DFT results

Compound & System & Theory & Remark & log10 of the site-normalised net rate (s⁻¹) at 250 °C, parallel reactions not considered & log10 of the site-normalised net rate (s⁻¹) at 400 °C, parallel reactions not considered & log10 of the site-normalised net rate (s⁻¹) at 550 °C, parallel reactions not considered \\
\hline
amorphous SiO$_2$ with 4.1×10¹⁴ OH/cm² & reaction [C11H19O2]* + MoCl5 → Cl* + [C11H19O2]MoCl4* at a full inhibitor layer of 2,2,6,6-tetramethyl-3,5-heptanedione (enol) (bound by Hthd + OH* → C11H19O2* + H2O; 1.4 per nm²), less one molecule per cell,, 1.45 nm² cell, gas at 10 Pa & transition-state theory on rev-vdW-DF2//r2SCAN+rVV10 & not checked against measurements; from a constrained structure, not a true saddle; one patch of a glass that a learned potential made; the final products' energy is unknown; the slab has a lower form; with estimated vibrations & -29.6 & -23.1 & -19.0 \\